Simulation summary

## cubic InVF₃ (Pm-3m, no. 221)
r2SCAN+U results
energy above hull: 61 meV/atom
density: 5.04 g/cm³

## trigonal Li₂PaF₆ (P-31m, no. 162)
DFT-r2SCAN results
hole mass (along c): 45 m_e

## monoclinic PtAg₂Au₆ (C2/m, no. 12)
DFT-r2SCAN results
reflectance (450 nm): 52 %
reflectance (550 nm): 62 %
reflectance (633 nm): 69 %
reflectance (650 nm): 70 %

## tetragonal Y₂MgS₃ (I4/mmm, no. 139)
DFT-r2SCAN results
calculated band gap: 0.00 eV

## ScAg4In (P6/mmm)
DFT-r2SCAN results
nearest neighbours (Ag–Ag): 2.72 Å
nearest neighbours (Sc–In): 2.99 Å

## orthorhombic Ca₂HgAs₂ (Cmc2₁, no. 36)
r2SCAN+rVV10 results
volume: 24.9 Å³/atom

## La4YGa5 (P4/mmm)
DFT-r2SCAN results
calculated band gap: 0.00 eV

## monoclinic Cs₂LiVI₆ (C2/m, no. 12)
r2SCAN+U+rVV10 results
formation energy: -1.26 eV/atom

## hexagonal MoGa₅ (P6₃22, no. 182)
DFT-r2SCAN results
permittivity at 633 nm (ε1): 15
permittivity at 633 nm (ε2): 33

## Sc2HfCu3 (Cmmm)
DFT-r2SCAN results
unscreened plasma energy of free electrons: 4.48 eV
least unscreened plasma energy over polarisations: 4.25 eV
lowest plasmon: 13.34 eV
plasmonic quality −ε1/ε2 at 633 nm: 0.22
sunlight absorbed by an opaque piece: 44 %
daylight through a 10 nm film: 45 %

## Gd2RhGa4Ge2 (I4/mmm)
DFT-r2SCAN results
field gradient Vzz (Ga): 12.4 ×10²¹ V/m²
field gradient's asymmetry (Ga): 0.76
quadrupole coupling size (Ga): 51.3 MHz
highest NQR line (Ga): 28.0 MHz
field gradient Vzz (Ge): 2.06 ×10²¹ V/m²
field gradient's asymmetry (Ge): 0.14

## orthorhombic ThH₂S (Pmmn, no. 59)
r2SCAN shifted to the HSE06 gap results
refractive index at long wavelengths: 2.75
electronic permittivity: 7.55
refractive index at 589 nm: 2.95
birefringence at long wavelengths: 0.020
birefringence at 589 nm: 0.057
onset of direct absorption at 1 per μm: 3.08 eV